{"compound": "monoclinic ZrPtSSe3", "space_group": "Pm", "system": "two-dimensional structure, 1 layer thick", "method": "MS1", "remark": "doubtful", "E_vac − E_CBM [eV]": 4.60}
{"compound": "PtTeCl2", "system": "neutral platinum vacancy (V_Pt) in a sheet, 32-atom supercell", "method": "WC", "remark": "doubtful", "E_vac − E_CBM [eV]": 5.44}
{"compound": "orthorhombic LiCaAs", "space_group": "Pnma", "system": "(0 0 1)-oriented surface, t_film = 7.8 Å", "method": "hybrid DFT (HSE06)", "E_vac − E_CBM [eV]": 1.71}
{"compound": "monoclinic USb2O6", "space_group": "C2/m", "system": "two-dimensional structure, number of layers: 2", "method": "r2SCAN+D3(BJ)", "E_vac − E_CBM [eV]": 4.32}
{"compound": "rhombohedral sodium azide (NaN3)", "space_group": "R-3m", "system": "(10-10)-oriented surface, t_film = 6.3 Å", "method": "DFT (LDA)", "E_vac − E_CBM [eV]": 3.13}
{"compound": "PbClBr", "space_group": "Pnma", "system": "(110) surface, 5.9 Å film", "method": "SOGGA", "E_vac − E_CBM [eV]": 3.28}
{"compound": "monoclinic GeSSe", "space_group": "P21/c", "system": "two-dimensional structure, 1 layer thick", "method": "DFT (LDA)", "E_vac − E_CBM [eV]": 4.01}
{"compound": "monoclinic YInGaN3", "space_group": "P21", "system": "(1 0 0)-oriented surface, t_film = 10.6 Å", "method": "r2SCAN+SOC", "E_vac − E_CBM [eV]": 4.23}